Computed values

Task: estimate the r2SCAN+rVV10 result for a shorted capacitor of wurtzite Al0.67Sc0.33N (0001) between Pt(111) electrodes (8 cation planes thick, ordered alloy with zigzag chains of the rarer cation, fcc Pt strained to fit the film, abrupt single-domain model, with Nb in place of the metal of the electrode's first plane at its top interface, polarized toward the top interface, planes counted from the interface that the polarization points away from) (remark: not checked against measurements; an electrode reconstructed).
Answer: Fermi-level density of states of cation layer 1 0.021 per eV per cation, Fermi-level density of states of cation layer 2 0.0031 per eV per cation, Fermi-level density of states of cation layer 3 0.00034 per eV per cation, Fermi-level density of states of cation layer 4 7.3e-05 per eV per cation, Fermi-level density of states of cation layer 5 0.00018 per eV per cation and Fermi-level density of states of cation layer 6 0.00069 per eV per cation